chlorine-covered silicon (001) 2×1 surface, reaction Si2H6(g) + Cl* → SiH3* + SiH3Cl(g) (exchange with a surface group; the two bonds swap partners) at a surface Si atom, 2.36 nm² simulation cell by rev-vdW-DF2//r2SCAN+rVV10 (remark: not checked against measurements) -> E$_{ads}$ before reaction (negative = bound) -0.21 eV, reaction energy ΔE, separated reactants → separated products -0.30 eV, E$_{rxn}$ with the gaseous product still adsorbed, relative to the separated reactants -0.14 eV
BCl$_{3}$ adsorbed on the Co(0001) surface by rev-vdW-DF2 (remark: this method missed its lab check) -> adsorption energy E$_{ads}$ (negative = bound) -1.29 eV, E$_{form}$ (ref. HCl(g), BH$_{3}$(g), H$_{2}$(g)) -3.71 eV
amorphous InGaZnO4 of low density (4.75 g/cm³), O atom (bonded to 2 In and 2 Zn; 1.53 Å from the defect) at an O vacancy (charge +2; the missing O was bonded to 1 In and 3 Zn; nearest metals In at 2.0 Å, Zn at 2.0 Å, Zn at 2.3 Å, Zn at 3.1 Å and Zn at 3.2 Å) by LAK on r2SCAN geometries (remark: such values missed their lab check; a learned potential made the glass) -> oxygen-17 quadrupolar coupling C_Q 2.78 MHz
zinc-blende gallium(III) arsenide, Ga-site Zn, charge -1, defect conc. 1E20 cm-3, w/o free-carrier scattering by r2SCAN + T-matrix and Boltzmann transport (remark: this method missed its lab check on dopants that give free carriers; the defect's scattering is probably a little low; the change in the bonds probably reaches beyond the atoms calculated) -> phonon thermal conductivity at 300 K with defect-induced force-constant changes but no mass difference 38.0 W/mK
m-zirconium dioxide, F interstitial, N↑ − N↓ equivalent to 1 μB at q = 0 and 0 μB at q = -1, higher-lying local minimum at q = 0 by DFT-HSE06 (remark: such barriers missed their lab check, and real ones can be far lower) -> classical barrier to electron trapping by the defect in charge state 0, from configuration-coordinate curves 0.89 eV
4H-SiC (P63mc) with a substitutional B concentration of 1.0×10²¹/cm³ (2.08% of Si lattice sites), ordered neutral h-site dopants, 4 C neighbors, undoped-host lattice (r2SCAN), site sym. 3m, w/o SOC by DFT-r2SCAN (remark: not checked against measurements; another form is close in energy, and other methods may prefer it) -> Fermi level depth below the valence band maximum (undoped host, rigid-band approximation, same hole concentration) 0.163 eV, rigid-band DOS at E$_{F}$ of the host at the same p-type carrier concentration 9.3e+21 per eV per cm³
H dopant at the fcc-Cu Σ17[001](410) STGB, A = 0.79 nm² per solute by DFT-PBEsol (remark: the same calculation in r2SCAN missed its lab check) -> solute binding energy at the most stable site relative to an interstitial site in bulk Cu, negative if bound -0.26 eV
gaseous PCl2(SH), name: dichloro(sulfanyl)phosphine by ωB97X-D3(BJ) -> energy of zero-point vibrations 0.370 eV, min. harmonic vib. freq. 125 cm-1, maximum harmonic wavenumber ν̃_max 2743 cm-1
gas-phase electron-impact dissociative ionization InHFCl + e⁻ → F⁺ + InHCl + 2e⁻ by ωB97M-V//ωB97X-D3(BJ) (remark: not checked against measurements) -> thermochemical onset at 0 K 22.23 eV
(100) surface of β-ZrF$_{4}$ with one ZrF$_{4}$ unit added, ligand transfer F* + HCl → Cl* + HF, which hands Cl to the added Zr atom (originally bonded to 6 F), in-plane supercell area: 1.54 nm2 by r2SCAN+rVV10 (remark: the saddle may be that of another motion) -> Cl-Zr separation at the saddle point (bond formed in the reaction) 2.64 Å, H-F separation at the saddle point (bond formed in the reaction) 1.37 Å, hydrogen-chlorine distance in the transition-state geometry, for the bond that breaks 1.39 Å, fluorine-zirconium distance in the transition-state geometry, for the bond that breaks 2.00 Å, lower bound on the imaginary frequency of the transition state 22 cm-1
substitutional Cl on the O site in amorphous Ga-Zn-O (Ga:Zn = 1:5), at an O position whose bonds to Zn were 1.96, 2.00, 2.02 and 2.03 Å long before the defect was created by HISS (remark: a learned potential made the glass; not checked against measurements; one site in one model) -> energy change on filling the oxygen vacancy from ½Cl$_{2}$ (charge 0 before and +1 after, Fermi level at the conduction band edge, negative if favourable) -1.97 eV, energy change on filling the oxygen vacancy from ½Cl$_{2}$ (charge +2 before and +1 after, Fermi level at the conduction band edge, negative if favourable) -3.93 eV
the gas-phase dissociation AcOtBu⁻ (in loosely held pieces) → tBu + OAc⁻, parent molecule: tert-butyl acetate by ωB97M-V//ωB97X-D3(BJ) (remark: not checked against measurements; the ion is at best metastable) -> energy of dissociation at 0 K 0.35 eV
the gas-phase dissociation SeOF3 → SeOF2 + F by ωB97M-V//ωB97X-D3(BJ) (remark: not checked against measurements) -> bond strength (BDE, 0 K) 0.84 eV
amorphous SiO2 with 4.1 OH per nm², reaction O-H* + Ru(PhEt)(Et-chd) → O-Ru(PhEt)(Et-chd·H)* (Ru(PhEt)(Et-chd) = (1-ethyl-1,4-cyclohexadiene)(ethylbenzene)ruthenium) at a full inhibitor layer of bis(dimethylamino)dimethylsilane (bound by SiMe2(NMe2)2 + H* → SiC4H12N* + C2H7N; 2.1 per nm²), 1.45 nm² cell, gas at 10 Pa by transition-state theory on HSE06-D3(BJ)//r2SCAN+rVV10 (remark: not checked against measurements; a structure isn't fully relaxed; from a constrained structure, not a true saddle; includes a rearrangement of the surface; one patch of a glass that a learned potential made; the slab has a lower form; with estimated vibrations) -> decadic logarithm of the rate coefficient in s⁻¹ for reaction out of the adsorbed state at 250 °C -27.7
isolated neutral K–Sb atom pair, energetically most favorable electronic state identified by scalar-relativistic r2SCAN -> highest occupied molecular orbital (HOMO) energy at r = 1.2 Å -4.07 eV, highest occupied molecular orbital (HOMO) energy at r = 1.3 Å -4.01 eV, highest occupied molecular orbital (HOMO) energy at r = 1.4 Å -3.97 eV, highest occupied molecular orbital (HOMO) energy at r = 1.5 Å -3.95 eV, highest occupied molecular orbital (HOMO) energy at r = 1.6 Å -3.93 eV, highest occupied molecular orbital (HOMO) energy at r = 1.8 Å -3.88 eV
zinc-blende silicon carbide, interstitial Si, lowest-energy configuration for each charge state by DD-r2SCAN (remark: the spin is unsure; not checked against measurements) -> triple donor level (+2/+3) above E$_{v}$ 2.05 eV, pressure coefficient of the (+3/+2) transition level relative to the valence band maximum -3 meV/GPa, pressure derivative of the (+3/+2) level depth below the conduction-band minimum 1 meV/GPa
first-order saddle point along the gas-phase oxidative-addition pathway from RhCl(CO) + SiH$_{2}$Cl$_{2}$ to Rh(SiH$_{2}$Cl)Cl$_{2}$(CO), step 2 of the 2-step singlet mechanism by ωB97X-D3(BJ) -> r(Si–Cl) of the scissile bond 2.53 Å, Mayer bond order (MBO) of the Si–Cl bond cleaved during the reaction 0.41, r_Rh–Si (bond formed during the reaction) 2.26 Å, Mayer bond order of the new Rh–Si bond made by the reaction 0.87, r_Rh–Cl (bond formed during the reaction) 2.33 Å, Mayer bond order of the new Rh–Cl bond made by the reaction 0.73
the reaction SiCl3CH3* → CH3* + SiCl3* on Si-terminated TaSi2(10-12) by r2SCAN+rVV10//rev-vdW-DF2 (remark: not checked against measurements) -> ΔE$_{rxn}$ (species adsorbed separately) -0.51 eV
the gas-phase dissociative electron attachment e⁻ + PbOCl → PbCl + O⁻ by ωB97M-V//ωB97X-D3(BJ) (remark: not checked against measurements) -> thermochemical onset at 0 K 1.16 eV
amorphous In-Ga-Zn-O (In:Ga:Zn = 1:4:1), Ga atom (neighbours O at 1.82, 1.87, 1.88 and 1.88 Å; nearest metal Ga at 2.87 Å; 3.72 Å from the defect) at interstitial H (charge +1; as a hydroxyl; nearest metals In at 2.5 Å, In at 2.7 Å, Ga at 3.0 Å, In at 3.2 Å and In at 3.3 Å) by LAK on r2SCAN geometries (remark: such values missed their lab check; a learned potential made the glass; the sign means little, as η is near 1) -> NQCC C_Q for Ga-71 -10.6 MHz, quadrupole asymmetry parameter η 0.95
amorphous Ga2O3, O atom (bonded to 3 Ga; 3.10 Å from the defect) at interstitial H (charge +1; as a hydroxyl; nearest metals Ga at 2.3 Å, Ga at 2.4 Å, Ga at 2.5 Å, Ga at 2.7 Å and Ga at 3.1 Å) by DFT-r2SCAN (remark: not checked against measurements; a learned potential made the glass; without the cell's charged background, about 0.2 eV higher per unit of positive charge; with the core hole its sign may differ) -> O 1s XPS binding energy shift (initial-state approximation) referenced to the mean of all O sites in the defect-free film 0.10 eV, initial-state O 1s core-level binding energy shift relative to the same atom in the defect-free structure 0.19 eV
bare Ru(0001), HfCl4 adsorbed on a full inhibitor layer of hexafluoroacetylacetone (enol) (bound by Hhfac → C5HO2F6* + ½ H2; 2.5 per nm²), 1.57 nm² cell by rev-vdW-DF2//r2SCAN+rVV10 (remark: not checked against measurements) -> molecular adsorption energy (negative if bound) -0.31 eV
Sn$_{3}$NiSr (I4mm, no. 107), relaxed using the r2SCAN functional by r2SCAN + spin-orbit coupling + Boltzmann transport with a constant mean free path (remark: the same calculation in r2SCAN missed its lab check; a component's sign depends on the scattering that is assumed) -> ordinary low-field Hall coefficient R$_{H}$ for B ∥ a at 295 K (negative for electrons) 1.64 ×10⁻¹⁰ m³/C, ordinary weak-field Hall coefficient at 295 K with the field along the c axis (negative for electron-like carriers) 0.440 ×10⁻¹⁰ m³/C, ordinary ⟨R$_{H}$⟩ (295 K, B → 0, orientation average) 1.24 ×10⁻¹⁰ m³/C
one Sn atom on a substrate-free 1T-PtSe$_{2}$ single layer with an isolated Se vacancy in the upper atomic plane of Se by rev-vdW-DF2 on r2SCAN+rVV10 geometries (remark: the same calculation in r2SCAN+rVV10 missed its lab check; may not be converged) -> −ΔE$_{ads}$ at the most stable site, relative to the free atom 3.83 eV, energy of the transition state for crossing the sheet, with the free atom as zero -2.09 eV, relative energy of the deepest site (zero: adatom on pristine sheet) -2.12 eV, saddle-point energy for permeation through the sheet, relative to an adatom on the pristine sheet -0.38 eV